Calculated properties

## Cd2MgCl6 (space group C2/m, no. 12)
HSE06+D3 results
lattice constant a: 16.19 Å
lattice constant b: 3.783 Å
lattice constant c: 7.428 Å
density: 3.435 g/cm³
mean distance to the nearest neighbour: 2.567 Å
β of the conventional cell: 101.0 °

## AlInScAg (space group Pmmm, no. 47)
r²SCAN results
lattice constant a: 4.244 Å
lattice constant b: 4.250 Å
lattice constant c: 4.286 Å
density: 6.328 g/cm³
mean distance to the nearest neighbour: 3.003 Å
mean distance from In to its 12 nearest neighbours: 3.012 Å

## Hf5NbIn2 (space group C2/m)
r²SCAN results
lattice constant a: 6.181 Å
lattice constant b: 6.180 Å
lattice constant c: 9.566 Å

## SnNi2 (space group P63/mmc, no. 194), Pd atom occupying a Ni lattice site (Pd(Ni)) (11-fold site), 1 in 24
r²SCAN results
lattice constant a: 4.264 Å
lattice constant c: 5.244 Å
mean distance from the doped site to its 11 nearest neighbours: 2.725 Å
change in volume per atom: 1.255 %

## GaAl5As3Sb3 (space group Pmm2), Te substituting for Sb (site 3 of 3), 1 in 6
r²SCAN results
lattice constant a: 4.185 Å
lattice constant b: 4.190 Å
lattice constant c: 17.86 Å
mean distance from the doped site to its 4 nearest neighbours: 2.725 Å
change in volume per atom: 0.571 %

## Cu3Sb (space group R-3m, no. 166)
r²SCAN results
lattice constant a: 5.482 Å
lattice constant c: 6.654 Å
density: 8.985 g/cm³
mean distance to the nearest neighbour: 2.725 Å
mean distance from Sb to its 12 nearest neighbours: 2.733 Å

## ZnBaSe2 (space group P42/m, no. 84)
HSE06 results
lattice constant a: 7.302 Å
lattice constant c: 5.368 Å
density: 4.185 g/cm³
mean distance to the nearest neighbour: 2.686 Å
shortest distance between two atoms: 2.504 Å

## BiZnPd5 (space group P4/mmm, no. 123)
r²SCAN results
lattice constant a: 3.947 Å
lattice constant c: 7.660 Å

## Ti3CoPd2 (space group P4/mmm)
GGA-PBEsol results
lattice constant a: 2.799 Å
lattice constant c: 10.88 Å
density: 8.098 g/cm³
mean distance to the nearest neighbour: 2.646 Å
shortest distance between two atoms: 2.539 Å

## Y3Ag2Si4 (space group C2/m), Ge substituting for Si (next to 2 Ag and 1 Si), 1 in 12
r²SCAN results
lattice constant a: 10.75 Å
lattice constant b: 4.241 Å
lattice constant c: 8.227 Å
mean distance from the doped site to its 3 nearest neighbours: 2.472 Å
change in volume per atom: 0.361 %

## Au2Nb (space group P6/mmm, no. 191), Ta atom occupying a Nb lattice site (Ta(Nb)), 1 in 9
r²SCAN results
lattice constant a: 4.660 Å
lattice constant c: 2.744 Å
mean distance from the doped site to its 14 nearest neighbours: 2.981 Å
change in volume per atom: -0.057 %

## Zn2Au3Pd7 (space group Fmmm, no. 69), Ga atom occupying a Zn lattice site (Ga(Zn)), 1 in 6
r²SCAN results
lattice constant a: 5.705 Å
lattice constant b: 7.470 Å
lattice constant c: 17.28 Å
mean distance from the doped site to its 12 nearest neighbours: 2.779 Å
change in volume per atom: 0.206 %

## AlV3Zr2 (space group R-3m, no. 166)
r²SCAN results
lattice constant a: 5.083 Å
lattice constant c: 13.58 Å

## Cr3C2 (space group Cmcm, no. 63), Mo atom occupying a Cr lattice site (Mo(Cr)) (site 2 of 2), 1 in 18
r²SCAN results
lattice constant a: 2.825 Å
lattice constant b: 9.225 Å
lattice constant c: 6.880 Å
mean distance from the doped site to its 4 nearest neighbours: 2.141 Å
change in volume per atom: 1.732 %

## CuCo (space group P3m1, no. 156), Fe atom occupying a Co lattice site (Fe(Co)) (site 4 of 4), 25% Fe
GGA-PBEsol results
lattice constant a: 2.484 Å
lattice constant c: 16.34 Å
mean distance from the doped site to its 12 nearest neighbours: 2.475 Å
change in volume per atom: 0.627 %

## GaIrFeTi (space group F-43m, no. 216)
r²SCAN results
lattice constant a: 5.956 Å
density: 11.50 g/cm³
mean distance to the nearest neighbour: 2.579 Å
shortest distance between two atoms: 2.579 Å

## AuScBaS3 (space group P21/m, no. 11)
r²SCAN results
lattice constant a: 8.078 Å
lattice constant b: 3.964 Å
lattice constant c: 9.139 Å

## Al9Ag2Ti (space group P4/mmm, no. 123)
r²SCAN results
lattice constant a: 3.963 Å
lattice constant c: 12.38 Å

## Cu2NiCo (space group P3m1, no. 156)
GGA-PBEsol results
lattice constant a: 2.476 Å
lattice constant c: 8.171 Å
density: 9.366 g/cm³
mean distance to the nearest neighbour: 2.448 Å
shortest distance between two atoms: 2.420 Å

## HfS (space group I41md, no. 109)
r²SCAN results
lattice constant a: 3.399 Å
lattice constant c: 11.85 Å
density: 10.22 g/cm³
mean distance to the nearest neighbour: 2.599 Å
shortest distance between two atoms: 2.599 Å

## TaB2 (space group P-3m1, no. 164), Ga atom occupying a Ta lattice site (Ga(Ta)), 1 in 18
r²SCAN results
lattice constant a: 3.079 Å
lattice constant c: 3.339 Å
mean distance from the doped site to its 12 nearest neighbours: 2.428 Å
change in volume per atom: 0.247 %

## Sn3Pb3SSe5 (space group P3m1, no. 156)
r²SCAN results
lattice constant a: 4.281 Å
lattice constant c: 21.24 Å

## Al2InP2Sb (space group Cm, no. 8), N atom occupying a P lattice site (N(P)) (next to 3 Al and 1 In), 1 in 12
r²SCAN results
lattice constant a: 13.44 Å
lattice constant b: 4.079 Å
lattice constant c: 5.788 Å
mean distance from the doped site to its 4 nearest neighbours: 2.079 Å
change in volume per atom: -3.328 %

## Mg2GeO4 (space group Fd-3m), Pb substituting for Mg, 1 in 16
HSE06 results
lattice constant a: 8.339 Å
mean distance from the doped site to its 6 nearest neighbours: 2.370 Å
change in volume per atom: 3.360 %